DFT results

Crystal  Symmetry  Case  experimental value  Theory  Computed lowest direct band-gap energy E_dir [eV]
TaSbO₅  #10  -  -  HSE06@PBE  3.281
MgCd₂O₃  #156  P = 16 GPa  -  HSE06@PBE  1.542
InAlN2  Cm  -  Al0.5In0.5N (alloy, wurtzite, P63mc): optical gap 2.56 eV (film, sputtered on sapphire, degenerate n-type 10^20-10^21 cm-3, Burstein-Moss shifted)  PBEsol0  2.998
RbGaO₂  #227  -2% (001) biaxial strain  -  HSE06@PBE  4.273